the gas-phase ligand exchange AlH(CH3)2 + Si(CH3)3(N(CH3)2) → Al(N(CH3)2)(CH3)2 + SiH(CH3)3 was studied in ωB97M-V//ωB97X-D3(BJ) (remark: not checked against measurements), where its 298 K activation enthalpy for the singlet channel measured from the separated-reactant asymptote equals -11.8 kJ mol⁻¹.